Within r2SCAN with spin–orbit coupling, Ag3PO4 in I-42m, no. 121 is found to have a spin splitting of the valence band of 38 meV and an energy separation of the spin-split conduction bands of 0.00 meV. Within r2SCAN, Ba3Cu2O6 in I4/mmm, no. 139 is found to have an atomic volume of 15.2 Å³ per atom.